{"compound": "LaCo2B2", "space_group": "I4/mmm, no. 139", "system": "+1.6% isotropic strain within the (001) plane", "method": "LDA", "DOS near EF (about ±0.2 eV) [states/eV per atom]": 0.463, "strain energy Es [meV atom⁻¹]": 6.960, "mean biaxial stress (tension positive) [GPa]": 5.355}
{"compound": "L12 Pd3Fe", "measured": "ordered moment 2.86 μB (for Fe, ordered alloy, neutron diffraction)", "method": "r2SCAN", "DOS near EF (about ±0.2 eV) [states/eV per atom]": 0.625, "⟨vF⟩ [10⁵ m/s]": 3.840, "spin polarisation of the electronic states near the Fermi level [%]": -49.43, "maximum atom-resolved spin moment [Bohr magnetons]": 3.523}
{"compound": "InGa", "space_group": "Aem2", "method": "PBEsol", "DOS near EF (about ±0.2 eV) [states/eV per atom]": 0.233}
{"compound": "gallium-I", "method": "r2SCAN", "DOS near EF (about ±0.2 eV) [states/eV per atom]": 0.178}
{"compound": "Fe2PdPt3Ni2", "space_group": "Cmmm, no. 65", "method": "PBEsol", "DOS near EF (about ±0.2 eV) [states/eV per atom]": 0.912, "spin polarisation of the electronic states near the Fermi level [%]": -53.65, "maximum atom-resolved spin moment [Bohr magnetons]": 3.108}
{"compound": "FePtPdNi", "space_group": "Pmmm", "system": "-4.5% biaxial strain in the (010) plane", "method": "LDA", "DOS near EF (about ±0.2 eV) [states/eV per atom]": 1.034, "⟨vF⟩ [10⁵ m/s]": 2.864, "spin polarisation of the electronic states near the Fermi level [%]": -52.18, "maximum atom-resolved spin moment [Bohr magnetons]": 2.954}
{"compound": "gallium selenide (GaSe)", "space_group": "P63/mmc, no. 194", "system": "+2% isotropic strain within the (11-20) plane", "method": "rev-vdW-DF2", "DOS near EF (about ±0.2 eV) [states/eV per atom]": 0.310, "strain energy Es [meV atom⁻¹]": 8.055, "mean biaxial stress (tension positive) [GPa]": 2.458}
{"compound": "GaBiO2Te", "space_group": "I4mm, no. 107", "method": "LDA", "DOS near EF (about ±0.2 eV) [states/eV per atom]": 0.224}
{"compound": "AuCuSn2", "space_group": "Pmma, no. 51", "system": "+4.5% [100]/[001] shear strain", "method": "PBEsol", "DOS near EF (about ±0.2 eV) [states/eV per atom]": 0.355, "strain energy Es [meV atom⁻¹]": 4.840, "stress in shear [GPa]": 1.659}
{"compound": "rock-salt AgF", "space_group": "Fm-3m", "method": "PBE", "remark": "doubtful", "DOS near EF (about ±0.2 eV) [states/eV per atom]": 0.140}
{"compound": "CrMnB8", "space_group": "C2/m, no. 12", "system": "+0.5% isotropic strain within the (001) plane", "method": "PBEsol", "DOS near EF (about ±0.2 eV) [states/eV per atom]": 0.187, "spin polarisation of the electronic states near the Fermi level [%]": 31.84, "maximum atom-resolved spin moment [Bohr magnetons]": 0.539, "strain energy Es [meV atom⁻¹]": 0.560, "mean biaxial stress (tension positive) [GPa]": 2.968}
{"compound": "Ti4C3", "space_group": "R3m, no. 160", "system": "uniaxial strain ∥ [0001]: +2%", "method": "PW91", "DOS near EF (about ±0.2 eV) [states/eV per atom]": 0.399}
{"compound": "ThAl2", "space_group": "P6/mmm", "system": "+1.2% uniaxial strain along [0001]", "method": "r2SCAN+rVV10", "DOS near EF (about ±0.2 eV) [states/eV per atom]": 0.193, "⟨vF⟩ [10⁵ m/s]": 4.551}
{"compound": "Nb3CN2", "space_group": "P-6m2, no. 187", "system": "-4.5% isotropic strain within the (0001) plane", "method": "revPBE", "DOS near EF (about ±0.2 eV) [states/eV per atom]": 0.361}
{"compound": "InAlBi2", "space_group": "Amm2, no. 38", "method": "PBE+D3", "DOS near EF (about ±0.2 eV) [states/eV per atom]": 0.387, "⟨vF⟩ [10⁵ m/s]": 8.838}
{"compound": "B2 AuZn", "system": "under 15 GPa", "method": "LDA", "DOS near EF (about ±0.2 eV) [states/eV per atom]": 0.217, "⟨vF⟩ [10⁵ m/s]": 15.56}
{"compound": "Au6GaSi2", "space_group": "P-62m, no. 189", "method": "PBE", "remark": "doubtful", "DOS near EF (about ±0.2 eV) [states/eV per atom]": 0.343}
{"compound": "L12 ZrIr3", "method": "RPBE", "DOS near EF (about ±0.2 eV) [states/eV per atom]": 0.723, "⟨vF⟩ [10⁵ m/s]": 4.885}
{"compound": "TiMoC", "space_group": "R3m, no. 160", "method": "PBEsol", "DOS near EF (about ±0.2 eV) [states/eV per atom]": 0.734, "⟨vF⟩ [10⁵ m/s]": 2.569}
{"compound": "GeTi3C3Sn", "space_group": "P3m1, no. 156", "system": "with the lattice vectors of GeNb3C3Sn", "method": "rev-vdW-DF2", "DOS near EF (about ±0.2 eV) [states/eV per atom]": 0.406}
{"compound": "HgCu2", "space_group": "P-3m1, no. 164", "method": "LDA", "DOS near EF (about ±0.2 eV) [states/eV per atom]": 0.304}
{"compound": "LaNi2SnPb", "space_group": "I4mm, no. 107", "method": "PBE", "DOS near EF (about ±0.2 eV) [states/eV per atom]": 0.818}
{"compound": "GaSbTe3", "space_group": "R3m, no. 160", "method": "vdW-DF-C09", "DOS near EF (about ±0.2 eV) [states/eV per atom]": 0.326}
{"compound": "InSbSe3", "space_group": "R3m", "system": "on the lattice of BiSbSe3", "method": "r2SCAN", "DOS near EF (about ±0.2 eV) [states/eV per atom]": 0.394}
{"compound": "Ti4HfCN4", "space_group": "R3m", "system": "-0.75% biaxial strain in the (0001) plane", "method": "AM05", "DOS near EF (about ±0.2 eV) [states/eV per atom]": 0.350}
{"compound": "NbSiCSn", "space_group": "R3m", "method": "LDA", "DOS near EF (about ±0.2 eV) [states/eV per atom]": 0.685}
{"compound": "Mo5W3", "space_group": "Im-3m", "method": "BLYP", "DOS near EF (about ±0.2 eV) [states/eV per atom]": 0.573}
{"compound": "Na6GeO", "space_group": "P-6m2, no. 187", "method": "PBEsol", "DOS near EF (about ±0.2 eV) [states/eV per atom]": 0.331}
{"compound": "Ta6AuCu", "space_group": "Pm-3, no. 200", "method": "PBEsol", "DOS near EF (about ±0.2 eV) [states/eV per atom]": 1.393}
{"compound": "Mo6CoCu", "space_group": "Pm-3, no. 200", "method": "WC", "DOS near EF (about ±0.2 eV) [states/eV per atom]": 1.226}
{"compound": "MnFe3", "space_group": "Pmm2, no. 25", "system": "-0.8% isotropic strain within the (010) plane", "method": "PBEsol", "DOS near EF (about ±0.2 eV) [states/eV per atom]": 1.098, "⟨vF⟩ [10⁵ m/s]": 3.121, "strain energy Es [meV atom⁻¹]": 2.840, "mean biaxial stress (tension positive) [GPa]": -6.003}
{"compound": "trichromium silicide (Cr3Si)", "space_group": "Pm-3n, no. 223", "system": "-1% isotropic strain within the (110) plane", "method": "PBEsol", "DOS near EF (about ±0.2 eV) [states/eV per atom]": 0.673, "strain energy Es [meV atom⁻¹]": 3.959, "mean biaxial stress (tension positive) [GPa]": -5.614}